Calculated properties

At the DFT-LDA level, a neutral arsenic-on-indium antisite (site 3 of 4) in triclinic In₄Al₃AsSb₆ (#1) (28-atom supercell, elemental reference states) (remark: doubtful: it includes the strain energy of another functional's geometry) shows an energy of formation of 1.40 eV.
According to rMGGAC, the (100) monoclinic AgIBr₂ surface (#12) (film thickness 11.0 Å) has an electron affinity of 4.82 eV.
According to MACE-MPA-0 (machine-learned potential), CaPd4P2 (P42/mnm) has a bulk modulus of 117 GPa.
At the HSE12s level, Co6Al5CdSi3 (P31m) (middle pair) shows a near-Fermi-level density of states (DOS, window half-width ≈ 0.4 eV) of 0.468 states/eV per atom.
According to r²SCAN+rVV10, trigonal AuCu₅Sn₃Bi₃ (#156) has a near-Fermi-level density of states (DOS, window half-width ≈ 0.4 eV) of 0.379 states/eV per atom.
At the AM05 level, In2Ga2Al2P3Sb2As (P1) (remark: doubtful: it includes the strain energy of another functional's geometry) shows a mixing energy relative to In₄Al₂P₃Sb₂As and Ga₄Al₂P₃Sb₂As in the R3 structure of 26.46 meV/atom.
According to BLYP, the (110) tetragonal V₃Ag₂ surface (#139) (film thickness 6.4 Å) has a vacuum work function of 3.75 eV.
At the DFT (r2SCAN) level, Sr2NbSbO7 (Cm) (remark: doubtful: the cell and its end members may not have kept one structure) shows a mixing energy relative to Sr₂Nb₂O₇ and Sr₂Sb₂O₇ in the Cmc21 structure of -13.86 meV/atom.
At the DFT (r2SCAN) level, a neutral Te vacancy (site 5 of 7) in WV3SeTe7 (Cm) (36-atom cell, from the pure elements) (remark: doubtful: it includes the strain energy of another functional's geometry) shows an energy of formation of 0.28 eV.
At the DFT-LDA level, a neutral vacancy on the nitrogen sublattice (site 6 of 6) in monoclinic GaAl₃N₃P (#8) (32-atom supercell, elemental reference states) (remark: doubtful: it includes the strain energy of another functional's geometry) shows an energy of formation of 5.24 eV.
According to HSEsol, CaCuBi2 (P4/nmm) (remark: doubtful) has a near-Fermi-level density of states (DOS, window half-width ≈ 0.4 eV) of 0.364 states/eV per atom.
According to HSE12+SOC, rhombohedral CaMgSbI (#166) has a calculated electronic band gap of 2.07 eV.
According to DFT (r2SCAN), orthorhombic BaPb₄Te₂S₃ (#44) has a calculated electronic band gap of 1.00 eV.
According to DFT (r2SCAN), a titanium dopant on a scandium site in hexagonal Mg₂Sc₃Pd₃ (#193) (1 out of 12) has a near-Fermi-level density of states (DOS, window half-width ≈ 0.4 eV) of 0.725 states/eV per atom.
According to hybrid DFT (HSE06), a 2D sheet of W₂Se₃Te (remark: doubtful) has an electron affinity of 5.09 eV.
According to TM, the (100) monoclinic Sr₅S₄Se surface (#12) (film thickness 6.1 Å) has an IP of 3.52 eV.